Computed values

Compound  Symmetry  Case  Theory  Remark  Result
Nb₆CP₂  C2/m  (110) surface, 12.7 Å thick  r2SCAN+SOC  -  work function 3.67 eV
ordered Na₀.₅Li₀.₅O  P6₃/mmc  (112̄0) surface, 8.2 Å thick  r2SCAN  -  surface energy 0.85 J/m2
rutile MgF₂  -  O_F, with 12.5% oxygen  HSE06  -  lattice constant a 4.677 Å; lattice constant c 3.063 Å; mean distance from the doped site to its 3 nearest neighbours 2.049 Å; change in volume per atom 1.800 %
RhGe4  P3121  (10-10) surface, 14.3 Å film  WC  doubtful: it includes the strain energy of another functional's geometry  surface energy 1.19 J/m2